Calculated properties

Cs<sub>2</sub>KMg<sub>2</sub>F<sub>7</sub> [I4/mmm, No. 139] by r2SCAN => m<sub>e</sub>* (DOS) 1.5 m₀, CB effective density of states at room temperature 4.6e+19 per cm³, energy separation between the two lowest conduction bands 0.06 eV, hole effective mass 3.6 m₀, hole density-of-states effective mass 6.8 m₀, effective valence band density of states (300 K) 4.5e+20 per cm³
InGa<sub>2</sub>Bi<sub>2</sub> [P4/mbm, No. 127] by r²SCAN+rVV10 => principal component of the electric field gradient at the indium site 3.55 ×10²¹ V/m², asymmetry parameter of the electric field gradient at In 0.00, unsigned quadrupole coupling constant (QCC) of In 66.3 MHz, highest zero-field quadrupole resonance frequency of the In nuclei 11.0 MHz, principal component of the electric field gradient at the gallium site -0.71 ×10²¹ V/m², asymmetry parameter of the electric field gradient at Ga 0.82